Calculated properties

antiferroelectric NaCN (space group Pmmn), (111) surface, ending in N over Na; r2SCAN; outer atoms move out from slab middle (N): -0.29 Å
FePd3 (space group I4/mmm), (101) surface, ending in half a plane of Fe over Pd; r2SCAN; outer atoms move out from slab middle (Fe): -0.35 Å
Al4 Fe1 Mn1 (101) (space group P4/mmm), terminated by 2 Al over MnFe; r2SCAN; outer atoms move out from slab middle (Al): 0.02 Å
Ir2 Y5 (001) (space group C2/c), terminated by YIr over Y; r2SCAN; outer atoms move out from slab middle (Y): -0.14 Å; outer atoms move out from slab middle (Ir): -0.29 Å
glaserite-type K3YV2O8 (0001), terminated by half a plane of K over O; r2SCAN; outer atoms move out from slab middle (K): -0.23 Å
NbSiP (space group P4/nmm), (101) surface, ending in P over Si; r2SCAN; outer atoms move out from slab middle (P): -0.25 Å
ThO2 (space group Fm-3m), (110) surface, ending in ThO2 over ThO2; r2SCAN; outer atoms move out from slab middle (Th): -0.17 Å; outer atoms move out from slab middle (O): -0.06 Å
Al2 Co1 Ni1 (001) (space group P4/mmm), terminated by half a plane of Ni over Al; r2SCAN; outer atoms move out from slab middle (Ni): -0.15 Å
Ca2MnTa2O8 (space group C2/c), (001) surface, ending in half a plane of O over half a plane of O, half a plane of O and O; r²SCAN+U; outer atoms move out from slab middle (O): -0.54 Å
B3 Mo3 Ni1 (001) (space group Cmcm), terminated by half a plane of Ni over MoB; r2SCAN; outer atoms move out from slab middle (Ni): -0.12 Å
Ca1 La1 Sn1 (101) (space group I4/mmm), terminated by half a plane of Ca over La; r2SCAN; outer atoms move out from slab middle (Ca): 0.21 Å
Ga2 O7 Si2 (100) (space group P2_1/c), terminated by O over Ga, O and Si; r2SCAN; outer atoms move out from slab middle (O): 0.16 Å
Mg(NO3)2 (space group Pa-3), (100) surface, ending in O over NO; r2SCAN; outer atoms move out from slab middle (O): 0.06 Å
C2H8Cl2CuN4 (100) (space group C2/c), terminated by H over H, C, H, H and H; r²SCAN+rVV10; outer atoms move out from slab middle (H): 0.06 Å
HfZrO4 (HZO) (space group P2_1), (102) surface, terminated by ZrO over HfO; r2SCAN; outer atoms move out from slab middle (Zr): -0.66 Å; outer atoms move out from slab middle (O): 0.11 Å
Gd2 O5 Zr1 (100) (space group Cmcm), terminated by Gd2 O5 Zr1 over Gd2 O5 Zr1; r2SCAN; outer atoms move out from slab middle (Gd): 0.01 Å; outer atoms move out from slab middle (Zr): -0.27 Å
Ag1 Au1 S4 Y2 (11-20) (space group P-6m2), terminated by Ag1 Au1 S4 Y2 over Ag1 Au1 S4 Y2; r²SCAN+rVV10; outer atoms move out from slab middle (Ag): -0.41 Å; outer atoms move out from slab middle (Y): -0.29 Å; outer atoms move out from slab middle (S): 0.00 Å; outer atoms move out from slab middle (Au): -0.30 Å
H6 Mg1 Sr2 (0001) (space group P-3m1), terminated by Sr over 3 H; r2SCAN; outer atoms move out from slab middle (Sr): -0.14 Å
BaPt4Ge12 (space group Im-3), (100) surface, ending in half a plane of Pt over 4 Ge; r2SCAN; outer atoms move out from slab middle (Pt): -1.05 Å
Ba2 Ge2 Te5 (010) (space group Pna2_1), terminated by Te over Ge, Te, Ba, Ba and Te; r²SCAN+rVV10; outer atoms move out from slab middle (Te): -0.01 Å
Cu1 Eu1 (100) (space group Pnma), terminated by Eu over Cu; r2SCAN; outer atoms move out from slab middle (Eu): -0.12 Å
Pd3 Zn1 Zr8 (100) (space group P4/mmm), terminated by half a plane of Zr4Pd2 over Zr4PdZn; r2SCAN; outer atoms move out from slab middle (Zr): -0.24 Å; outer atoms move out from slab middle (Pd): -0.22 Å
orthorhombic yttrium orthoferrite (001), terminated by 2 O over O; r²SCAN+U; outer atoms move out from slab middle (O): -0.20 Å
TlZnPO4 (thallium zinc phosphate) (space group P2_1), (100) surface, terminated by Tl over O; r2SCAN; outer atoms move out from slab middle (Tl): -0.17 Å